MS0 predicts that VTiNb2S8 in Cmmm (remark: doubtful: it includes the strain energy of another functional's geometry) has a ΔEf of -0.95 eV per atom.